With DD-PBE0 on HSE06 geometries, we obtain for Cu incorporated on the Si sublattice (Cu_Si) in 4H-SiC [P63mc, no. 186] (4H polytype, charge 0, spin 3/2, on the hexagonal site of Si, about C3v symmetry, nucleus: Cu with 4 C at 2.01 to 2.02 Å, part of the defect and with the most spin) (remark: transition-metal guests' couplings missed their lab check; the orbital term is left out, and may be large) a ⁶³Cu anisotropic hyperfine constant b (A∥ = a + 2b) of 0.07 MHz.
Calculations on N on O's site next to interstitial Cu in alpha-quartz SiO2 [P3221] (charge +2, spin 1, about C1 symmetry, nucleus: Cu with 1 N at 1.85 Å and 2 O at 1.91 to 2.21 Å, part of the defect, 1.85 Å from the atom with the most spin) with PBEsol on HSE06 geometries (remark: transition-metal guests' couplings missed their lab check; the orbital term is left out, and may be large) yield a ⁶³Cu anisotropic hyperfine constant b (A∥ = a + 2b) of 103 MHz.
Calculations on Cu incorporated on the Ga sublattice (Cu_Ga) in wurtzite GaN (charge +1, spin 3/2, about C3v symmetry, nucleus: Cu with 4 N at 1.96 Å, part of the defect and with the most spin) with r2SCAN on HSE06 geometries (remark: transition-metal guests' couplings missed their lab check; the orbital term is left out, and may be large) yield a ⁶³Cu anisotropic hyperfine constant b (A∥ = a + 2b) of 1.35 MHz.
Calculations on Cu incorporated on the Si sublattice (Cu_Si) in sinoite (Si2N2O) (charge -2, spin 1/2, about C1 symmetry, nucleus: Cu with 1 O at 1.85 Å and 3 N at 1.89 to 2.02 Å, part of the defect and with the most spin) with r2SCAN on HSE06 geometries (remark: transition-metal guests' couplings missed their lab check; the orbital term is left out, and may be large) yield a ⁶³Cu anisotropic hyperfine constant b (A∥ = a + 2b) of 212 MHz.
Calculations on Cu incorporated on the Ti sublattice (Cu_Ti) in anatase TiO2 [I41/amd, no. 141] (charge +1, spin 2, about Cs symmetry, nucleus: Cu with 6 O at 1.94 to 2.04 Å, part of the defect and with the most spin) with r2SCAN on HSE06 geometries (remark: transition-metal guests' couplings missed their lab check; a lower, rearranged state exists; the orbital term is left out, and may be large) yield a ⁶³Cu anisotropic hyperfine constant b (A∥ = a + 2b) of -0.22 MHz.
Calculations on the Cu-vacancy pair (Cu_Zn–V_O) in wurtzite ZnO (charge +2, spin 1/2, about Cs symmetry, nucleus: Cu with 3 O at 1.85 to 1.89 Å, part of the defect and with the most spin) with DD-PBE0 on HSE06 geometries (remark: transition-metal guests' couplings missed their lab check; the orbital term is left out, and may be large) yield a ⁶³Cu anisotropic hyperfine constant b (A∥ = a + 2b) of -268 MHz.
With PBEsol on HSE06 geometries, we obtain for Cu incorporated on the Ge sublattice (Cu_Ge) in argutite (GeO2) (charge -1, spin 1, about D2h symmetry, nucleus: Cu with 6 O at 1.94 to 1.96 Å, part of the defect and with the most spin) (remark: transition-metal guests' couplings missed their lab check; the orbital term is left out, and may be large) a ⁶³Cu anisotropic hyperfine constant b (A∥ = a + 2b) of -11.6 MHz.